Simulation summary

PBEsol gives HgBiOS [C2] an aggregate shear-wave velocity V$_S$ of 1.478 km s⁻¹ and a Debye temperature from elastic wave velocities of 178.2 K.

PBEsol gives K$_3$TaSe$_3$S [Cm] an aggregate shear-wave velocity V$_S$ of 1.558 km s⁻¹ and a Debye temperature from elastic wave velocities of 163.4 K.

PET-MAD-S 1.6 (machine-learned potential) gives Be3MgCd2Se6 [C2] an aggregate shear-wave velocity V$_S$ of 2.457 km s⁻¹ and a Debye temperature from elastic wave velocities of 291.0 K.

HISS predicts that monoclinic ordered NaGaTe0.5Se1.5 [C2] has an aggregate shear-wave velocity V$_S$ of 1.678 km s⁻¹ and a Debye temperature from elastic wave velocities of 184.7 K.

PBEsol gives Rb3TlSi2Se6 [P1] an aggregate shear-wave velocity V$_S$ of 1.180 km s⁻¹ and a Debye temperature from elastic wave velocities of 123.8 K.

PBEsol predicts that BeCd$_3$Te$_3$S [Cm] has an aggregate shear-wave velocity V$_S$ of 1.855 km s⁻¹ and a Debye temperature from elastic wave velocities of 203.7 K.

PET-OMat-S (machine-learned potential) gives Co$_5$IrNi$_2$Si$_4$ [I$\bar{4}$2m] an aggregate shear-wave velocity V$_S$ of 2.761 km s⁻¹ and a Debye temperature from elastic wave velocities of 396.3 K.

PBEsol gives CsKAg$_2$ZrS$_4$ [P2] an aggregate shear-wave velocity V$_S$ of 1.540 km s⁻¹ and a Debye temperature from elastic wave velocities of 171.6 K.

PET-MAD-S 1.6 (machine-learned potential) gives orthorhombic BaGa2SeSTe2 [Ama2] an aggregate shear-wave velocity V$_S$ of 1.797 km s⁻¹ and a Debye temperature from elastic wave velocities of 187.2 K.

PET-OMAD-S (machine-learned potential) predicts that LaYV2O8 [I-4m2] has an aggregate shear-wave velocity V$_S$ of 3.124 km s⁻¹ and a Debye temperature from elastic wave velocities of 430.5 K.

PET-OMat-S (machine-learned potential) predicts that V$_9$TiRe$_2$ [Cmmm] has an aggregate shear-wave velocity V$_S$ of 2.005 km s⁻¹ and a Debye temperature from elastic wave velocities of 282.0 K.

PET-MAD-S 1.6 (machine-learned potential) gives Y$_3$Lu$_3$Ru$_4$In$_2$ [I4/mmm] an aggregate shear-wave velocity V$_S$ of 2.214 km s⁻¹ and a Debye temperature from elastic wave velocities of 266.3 K.

PBEsol predicts that ordered Ag$_2$SnSTe$_{0.5}$Se$_{1.5}$ [P1] has an aggregate shear-wave velocity V$_S$ of 1.516 km s⁻¹ and a Debye temperature from elastic wave velocities of 171.0 K.

PET-OMAD-S (machine-learned potential) gives BaSrMo2O8 [Pm] an aggregate shear-wave velocity V$_S$ of 1.811 km s⁻¹ and a Debye temperature from elastic wave velocities of 239.4 K.

PET-OMat-S (machine-learned potential) predicts that Ca2AgAuCu2Si4 [C222] has an aggregate shear-wave velocity V$_S$ of 2.714 km s⁻¹ and a Debye temperature from elastic wave velocities of 345.0 K.

PBEsol predicts that Ag$_2$CuZn [C2/m] has an aggregate shear-wave velocity V$_S$ of 1.970 km s⁻¹ and a Debye temperature from elastic wave velocities of 269.5 K.

r2SCAN predicts that Al6AsN5 [P31m] has an aggregate shear-wave velocity V$_S$ of 5.427 km s⁻¹ and a Debye temperature from elastic wave velocities of 786.0 K.

HSE06 predicts that LaMn$_2$Ga$_2$ [I4/mmm] (remark: not the ground state) has an aggregate shear-wave velocity V$_S$ of 2.744 km s⁻¹ and a Debye temperature from elastic wave velocities of 324.6 K.

PBEsol predicts that HgGa2PbCl4 [C2/m] has an aggregate shear-wave velocity V$_S$ of 1.266 km s⁻¹ and a Debye temperature from elastic wave velocities of 142.3 K.

MACE-MPA-0 (machine-learned potential) gives FePd$_2$Al$_3$ [P$\bar{3}$m1] (remark: not the ground state) an aggregate shear-wave velocity V$_S$ of 2.878 km s⁻¹ and a Debye temperature from elastic wave velocities of 403.7 K.

PBEsol gives Sb$_2$CrO$_2$S$_3$ [I4/mmm] an aggregate shear-wave velocity V$_S$ of 2.867 km s⁻¹ and a Debye temperature from elastic wave velocities of 381.6 K.

BEEF-vdW gives SnSi$_5$ [I$\bar{4}$m2] an aggregate shear-wave velocity V$_S$ of 4.097 km s⁻¹ and a Debye temperature from elastic wave velocities of 476.6 K.

HSE06 gives Mo$_3$Ag [P2/m] an aggregate shear-wave velocity V$_S$ of 2.686 km s⁻¹ and a Debye temperature from elastic wave velocities of 356.6 K.

PBEsol predicts that Rb$_2$NaInCl$_4$ [P2/m] has an aggregate shear-wave velocity V$_S$ of 1.664 km s⁻¹ and a Debye temperature from elastic wave velocities of 176.8 K.